DFT results

formula & symmetry & case & method & E_strained − E_unstrained [meV atom⁻¹] & shear stress τ [GPa] \\
\hline
Cs2Mg2KTlTe4 & Cm & +1.5% shear strain between [100] and [010] & DFT-r2SCAN & 0.359 & 0.181 \\